Simulation summary

We ran optB88-vdW//r2SCAN+rVV10 on the reaction O-H* + Ru(EtCp)2 → O-Ru(EtCp)* + EtCpH (Ru(EtCp)2 = bis(ethylcyclopentadienyl)ruthenium) at a full inhibitor layer of butanoic acid (bound by nPrCOOH + OH* → C4H7O2* + H2O; 0.7 per nm²) on amorphous SiO2 with a methylated surface, used as a model of SiOCH, having 2.8 Si-CH3 and 1.4 OH per square nanometer (1.45 nm² supercell) (remark: not checked against measurements; one patch of a glass that a learned potential made; the slab may have a lower form) and found that its energy of the transition state with respect to the separated reactants is 1.35 eV, its E_a from the adsorbed state is 2.27 eV, its transition-state energy difference between the inhibited and uninhibited surfaces (inhibited − uninhibited, each at its best site) is 0.54 eV, its energy of the adsorbed products relative to the separated reactants is 0.59 eV and its overall reaction energy, separated reactants to separated products is 2.16 eV. When the reaction O-[C3H9Si]* + Hf(NMe2)4 → O-Hf(NMe2)3* + [C3H9Si]NMe2 (Hf(NMe2)4 = tetrakis(dimethylamido)hafnium) at a full inhibitor layer of (dimethylamino)trimethylsilane (bound by SiMe3(NMe2) + H* → SiC3H9* + C2H7N; 2.7 per nm²) on amorphous MoO3 surface bearing 4.1 OH groups per square nanometer, a model of the native oxide on Mo metal (1.46 nm² supercell) is calculated with HSE06-D3(BJ)//r2SCAN+rVV10 (remark: not checked against measurements; a structure isn't fully relaxed; from a constrained structure, not a true saddle; one patch of a glass that a learned potential made), the energy of the transition state with respect to the separated reactants is 1.62 eV and the E_a from the adsorbed state is 2.50 eV. When the reaction Hf(NMe2)4 → Hf(NMe2)3* + NMe2* (Hf(NMe2)4 = tetrakis(dimethylamido)hafnium) at a full inhibitor layer of 1-hexyne (bound by BuCCH → C6H9* + ½ H2; 6.3 per nm²) on pristine Ru(0001) (1.57 nm² supercell) is calculated with rev-vdW-DF2//r2SCAN+rVV10 (remark: not checked against measurements; a structure isn't fully relaxed; a surface atom is drawn up, over an unknown barrier; from a constrained structure, not a true saddle), the energy of the transition state with respect to the separated reactants is 8.18 eV, the E_a from the adsorbed state is 8.71 eV and the transition-state energy difference between the inhibited and uninhibited surfaces (inhibited − uninhibited, each at its best site) is 10.73 eV. We ran ωB97M-V//r2SCAN+rVV10 on the reaction O-H* + Mo(MeCp)(CO)2(NO) → O-Mo(CO)2(NO)* + MeCpH (Mo(MeCp)(CO)2(NO) = dicarbonyl(methylcyclopentadienyl)(nitrosyl)molybdenum) at a full inhibitor layer of acetylacetone (enol) (bound by Hacac + OH* → C5H7O2* + H2O; 3.6 per nm²), less one molecule per cell, on a-Al2O3 with a surface OH coverage of 7.2 per nm² (1.11 nm² supercell) (remark: not checked against measurements; one patch of a glass that a learned potential made; the slab has a lower form) and found that its energy of the transition state with respect to the separated reactants is 1.35 eV, its E_a from the adsorbed state is 2.09 eV, its transition-state energy difference between the inhibited and uninhibited surfaces (inhibited − uninhibited, each at its best site) is 0.73 eV, its energy of the adsorbed products relative to the separated reactants is 0.77 eV and its overall reaction energy, separated reactants to separated products is 1.09 eV. We ran HSE06-D3(BJ)//r2SCAN+rVV10 on the reaction [C2H3O2]* + Hf(OiPr)4 → OiPr* + [C2H3O2]Hf(OiPr)3 (Hf(OiPr)4 = tetraisopropoxohafnium) at a full inhibitor layer of acetic acid (bound by AcOH + NH2* → C2H3O2* + NH3; 4.3 per nm²) on NH2/NH-terminated amorphous Si3N4 (4.3 NH2/nm², 4.3 NH/nm²) (1.16 nm² supercell) (remark: not checked against measurements; its edge-sharing tetrahedra may be unusually reactive; one patch of a glass that a learned potential made; the slab has a lower form) and found that its energy of the transition state with respect to the separated reactants is 1.57 eV, its energy of the adsorbed products relative to the separated reactants is -0.06 eV and its overall reaction energy, separated reactants to separated products is -0.35 eV. When the reaction Ru(EtCp)2 → Ru(EtCp)* + EtCp* (Ru(EtCp)2 = bis(ethylcyclopentadienyl)ruthenium) at a full inhibitor layer of aniline (bound by aniline → C6H6N* + ½ H2; 2.0 per nm²) on pristine Co(0001) (1.47 nm² supercell) is calculated with r2SCAN+rVV10 (remark: not checked against measurements; from a constrained structure, not a true saddle; the inhibitors move aside, over an unknown barrier), the energy of the transition state with respect to the separated reactants is 1.05 eV, the E_a from the adsorbed state is 1.92 eV and the transition-state energy difference between the inhibited and uninhibited surfaces (inhibited − uninhibited, each at its best site) is 1.67 eV. We ran optB88-vdW//r2SCAN+rVV10 on the reaction O-H* + Hf(MeCp)2Me(OMe) → O-Hf(MeCp)2(OMe)* + CH4 (Hf(MeCp)2Me(OMe) = methoxo(methyl)bis(methylcyclopentadienyl)hafnium) at a full inhibitor layer of trimethoxy(propyl)silane (bound by Si(nPr)(OMe)3 + H* → SiC5H13O2* + CH4O; 2.5 per nm²), less one molecule per cell, on a-HfO2 with a surface OH coverage of 6.7 per nm² (1.19 nm² supercell) (remark: not checked against measurements; a spectator ligand has slipped on or left its metal; one patch of a glass that a learned potential made) and found that its energy of the transition state with respect to the separated reactants is 0.56 eV, its E_a from the adsorbed state is 1.94 eV and its transition-state energy difference between the inhibited and uninhibited surfaces (inhibited − uninhibited, each at its best site) is 1.21 eV. When the reaction O-H* + HfCl4 → O-HfCl3* + HCl at a full inhibitor layer of butylphosphonic acid (bound by BuPO3H2 + OH* → PC4H10O3* + H2O; 4.5 per nm²), less one molecule per cell, on hydroxylated monoclinic ZrO2(-111), with 4.5 bridging OH per nm² (1.33 nm² cell) is calculated with rev-vdW-DF2//r2SCAN+rVV10 (remark: not checked against measurements; from a constrained structure, not a true saddle; the reference layer relaxed to a lower form; the true top may be higher), the energy of the transition state with respect to the separated reactants is 0.50 eV, the E_a from the adsorbed state is 0.92 eV and the transition-state energy difference between the inhibited and uninhibited surfaces (inhibited − uninhibited, each at its best site) is 2.46 eV. We ran optB88-vdW//r2SCAN+rVV10 on the reaction [C5H7O2]* + Hf(NMe2)4 → NMe2* + [C5H7O2]Hf(NMe2)3* (Hf(NMe2)4 = tetrakis(dimethylamido)hafnium) at a full inhibitor layer of acetylacetone (enol) (bound by Hacac → C5H7O2* + ½ H2; 3.4 per nm²), less one molecule per cell, on bare TiN(100) (1.78 nm² cell) (remark: not checked against measurements) and found that its energy of the transition state with respect to the separated reactants is 0.81 eV and its E_a from the adsorbed state is 1.73 eV. We ran optB88-vdW//r2SCAN+rVV10 on the reaction Hf(NMe2)4 → Hf(NMe2)3* + NMe2* (Hf(NMe2)4 = tetrakis(dimethylamido)hafnium) at a full inhibitor layer of isopropanol (bound by iPrOH → C3H7O* + ½ H2; 4.0 per nm²) on bare W(110) (1.48 nm² cell) (remark: not checked against measurements; from a constrained structure, not a true saddle) and found that its energy of the transition state with respect to the separated reactants is 1.65 eV, its E_a from the adsorbed state is 2.54 eV and its transition-state energy difference between the inhibited and uninhibited surfaces (inhibited − uninhibited, each at its best site) is 4.61 eV. When the reaction Si-O + HF → Si-F + H-O of one molecule with one Si-O bond in organosilicate glass (SiCOH) in porous form (methyl:Si = 2:3, cell formula Si27C18O45H54) (one bond selected for low E_TS, r = 1.64 Å, θ(Si–O–Si) = 128°, nearest neighbors of attacked Si: 3 O and 1 C, of leaving O: 2 Si) is calculated with r2SCAN on r2SCAN+rVV10 geometries (remark: barely checked against measurements; the glass is a bond-switching model; probably about 0.2 eV too low, to judge by coupled cluster on molecules), the E_TS (vs. free gas + empty glass) is 0.75 eV and the activation barrier ΔE‡ referenced to the molecule's most stable precursor state at the bond is 1.03 eV. When the reaction Hf(NMe2)4 → C8H23HfN4* + H* (by C-H scission; Hf(NMe2)4 = tetrakis(dimethylamido)hafnium) at a full inhibitor layer of pyridine (bound by pyridine → C5H4N* + ½ H2; 4.7 per nm²), less one molecule per cell, on pristine Cu(111) (1.48 nm² supercell) is calculated with rev-vdW-DF2//r2SCAN+rVV10 (remark: not checked against measurements; from a constrained structure, not a true saddle), the energy of the transition state with respect to the separated reactants is 0.65 eV and the E_a from the adsorbed state is 1.42 eV. We ran HSE06-D3(BJ)//r2SCAN+rVV10 on the reaction [C2H5O]* + MoO2Cl2 → Cl* + [C2H5O]MoO2Cl at a full inhibitor layer of ethanol (bound by EtOH + OH* → C2H5O* + H2O; 3.4 per nm²), less one molecule per cell, on amorphous WO3 with 4.1 × 10¹⁴ OH/cm² (model of W native oxide) (1.46 nm² supercell) (remark: not checked against measurements; from a constrained structure, not a true saddle; one patch of a glass that a learned potential made; the true top may be higher) and found that its energy of the transition state with respect to the separated reactants is 0.22 eV and its E_a from the adsorbed state is 1.08 eV. We ran r2SCAN+rVV10 on the reaction MoO2Br2 → MoOBr2* + O* at a full inhibitor layer of acetylacetone (enol) (bound by Hacac → C5H7O2* + ½ H2; 3.3 per nm²) on pristine Mo(110) (1.54 nm² supercell) (remark: not checked against measurements; the top may be a constrained point on the way into the layer) and found that its energy of the transition state with respect to the separated reactants is -0.38 eV and its transition-state energy difference between the inhibited and uninhibited surfaces (inhibited − uninhibited, each at its best site) is 5.19 eV. We ran r2SCAN+rVV10 on the reaction Si-H + H2O → Si-OH + H2 of one molecule with one Si-H bond in amorphous Si36N22C28H54 (SiCN:H, [H] = 39 at.%) (at one 1.48 Å bond picked for a low product, with the attacked Si bonded to 2 H, 1 N and 1 C, and the leaving H to 1 Si) (remark: barely checked against measurements; the glass is a bond-switching model; probably about 0.2 eV too low, to judge by coupled cluster on molecules) and found that its E_TS (vs. free gas + empty glass) is 1.23 eV and its activation barrier ΔE‡ referenced to the molecule's most stable precursor state at the bond is 1.62 eV.